SiO2(101) (α-cristobalite, 4.9 NH2/nm²), reaction N-H* + SiMe3(NMe2) → N-SiMe3* + HNMe2 (first ligand exchange), 1.63 nm² cell by r²SCAN+rVV10 (remark: the surface is metastable, as it has a lower form) => Bader charge of the reacting H atom at the transition state 0.51 e, Bader charge of the reacting Si atom at the transition state 2.95 e
O-terminated TiN(111) with 1 ML O on the sites of the next N layer and H on 1/3 of the O atoms, reaction O-H* + MoOF4 → O-MoF4(OH)*, 0.93 nm² cell by r²SCAN+rVV10 => Bader charge of the reacting H atom at the transition state 0.66 e, Bader charge of the reacting Mo atom at the transition state 2.81 e
amorphous Si3N4 with 4.3×10¹⁴ cm⁻² NH2 and 4.3×10¹⁴ cm⁻² NH, reaction N-H* + Mo(NtBu)2(NMe2)2 → N-Mo(NtBu)(NHtBu)(NMe2)2* (Mo(NtBu)2(NMe2)2 = bis(tert-butylimido)bis(dimethylamido)molybdenum), 2.33 nm² cell by r²SCAN+rVV10 (remark: one patch of a glass that a learned potential made; the slab has a lower form) => Bader charge of the reacting H atom at the transition state 0.50 e, Bader charge of the reacting Mo atom at the transition state 2.30 e
amorphous HfO2 surface with an OH density of 6.7 nm⁻², reaction O-H* + BuCCH → O-(BuCCH·H)* (BuCCH = 1-hexyne), 1.19 nm² cell by r²SCAN+rVV10 (remark: one patch of a glass that a learned potential made) => Bader charge of the reacting H atom at the transition state 0.61 e, Bader charge of the reacting C atom at the transition state -0.42 e
amorphous Ta2O5 with 4.7 OH per nm², reaction O-H* + MoCl5 → O-MoCl4* + HCl at a full inhibitor layer of ethanol (bound by EtOH + OH* → C2H5O* + H2O; 4.7 per nm²), less one molecule per cell,, 1.27 nm² cell by r²SCAN+rVV10 (remark: a surface atom is drawn up, over an unknown barrier; one patch of a glass that a learned potential made; the slab has a lower form) => Bader charge of the reacting H atom at the transition state 0.34 e, Bader charge of the reacting Mo atom at the transition state 2.23 e, Bader charge of the reacting Cl atom at the transition state -0.32 e
Cu2O(100) model of the Cu native oxide, with 5.6 bridging OH sites per nm², reaction O-H* + Ti(NMe2)4 → O-Ti(NMe2)3* + HNMe2 (Ti(NMe2)4 = tetrakis(dimethylamido)titanium), 1.43 nm² cell by r²SCAN+rVV10 => Bader charge of the reacting H atom at the transition state 0.56 e, Bader charge of the reacting Ti atom at the transition state 2.09 e, Bader charge of the reacting N atom at the transition state -1.22 e
hydroxylated anatase-phase TiO2 (001), terminal OH site density 4.7 per nm², reaction O-H* + O-Ti(OiPr)3* → (O)2Ti(OiPr)2* + iPrOH (later ligand exchange; following O-H* + Ti(OiPr)4 → O-Ti(OiPr)3* + iPrOH; the grafted Ti is bonded to one O and one OH of the surface), 1.28 nm² cell by r²SCAN+rVV10 => Bader charge of the reacting H atom at the transition state 0.64 e, Bader charge of the reacting Ti atom at the transition state 2.30 e
bare Mo(110), reaction [C4H9O3P]H* + MoO2Cl2 → [C4H9O3P]MoOCl2(OH)* at a full inhibitor layer of butylphosphonic acid (bound by BuPO3H2 → PC4H10O3* + ½ H2; 5.9 per nm²), 1.54 nm² cell by r²SCAN+rVV10 => Bader charge of the reacting H atom at the transition state 0.60 e, Bader charge of the reacting Mo atom at the transition state 2.25 e
otherwise H-covered diamond(001)-2×1, reaction Cl* + H* → HCl(g) (recombinative desorption) at the two atoms of one dimer (C-Cl and C-H), 1.01 nm² cell by r²SCAN+rVV10 (remark: the saddle covers only part of the step) => Bader charge of the reacting H atom at the transition state 0.20 e, Bader charge of the reacting Cl atom at the transition state -0.69 e
hydroxylated monoclinic ZrO2(-111), with 4.5 bridging OH per nm², reaction O-H* + Zr(NMe2)4 → O-Zr(NMe2)3* + HNMe2 (first ligand exchange), 1.33 nm² cell by r²SCAN+rVV10 => Bader charge of the reacting H atom at the transition state 0.56 e, Bader charge of the reacting Zr atom at the transition state 2.54 e, Bader charge of the reacting N atom at the transition state -1.20 e
hydroxylated MgO(111) (bridging OH coverage 13.1 nm⁻²), reaction OH* + MeSO3H → O3SMe* + H2O (surface group's replacement), 0.91 nm² cell by r²SCAN+rVV10 (remark: the saddle covers only a later part of the step; the saddle may be that of another motion) => Bader charge of the reacting H atom at the transition state 0.60 e
otherwise H-passivated 4H-SiC(0001), reaction SiHCl3(g) → SiCl3* + H* (dissociative adsorption) at two neighbouring top atoms (bare Si and bare Si), 0.98 nm² cell by r²SCAN+rVV10 (remark: its electronic state is in doubt) => Bader charge of the reacting H atom at the transition state -0.64 e
a-WO3 surface (4.1 OH nm⁻²) representing the native oxide of tungsten, reaction O-H* + HfCl4 → O-HfCl3* + HCl, 1.46 nm² cell by r²SCAN+rVV10 (remark: one patch of a glass that a learned potential made) => Bader charge of the reacting H atom at the transition state 0.46 e, Bader charge of the reacting Hf atom at the transition state 2.54 e, Bader charge of the reacting Cl atom at the transition state -0.48 e
hydroxylated wurtzite ZnO(0001), with 5.6 bridging OH per nm², reaction O-H* + WF6 → O-WF5* + HF (first ligand exchange), 1.08 nm² cell by r²SCAN+rVV10 (remark: the polar slab has an unscreened field) => Bader charge of the reacting H atom at the transition state 0.66 e, Bader charge of the reacting W atom at the transition state 3.37 e, Bader charge of the reacting F atom at the transition state -0.72 e
amorphous Al2O3 surface with an OH density of 7.2 nm⁻², reaction O-H* + AlMe2(OiPr) → O-AlMe2* + iPrOH (AlMe2(OiPr) = isopropoxodimethylaluminium) at a full inhibitor layer of aniline (bound by aniline + OH* → C6H6N* + H2O; 4.5 per nm²), less one molecule per cell,, 1.11 nm² cell by r²SCAN+rVV10 (remark: an unconfirmed saddle; one patch of a glass that a learned potential made; the slab has a lower form) => Bader charge of the reacting H atom at the transition state 0.62 e, Bader charge of the reacting Al atom at the transition state 2.49 e
adsorbate-free Ir(111), reaction C5H5* + H* → CpH (ligand's removal by adsorbed hydrogen; following CpH → C5H5* + H*), 1.02 nm² cell by r²SCAN+rVV10 => Bader charge of the reacting H atom at the transition state 0.05 e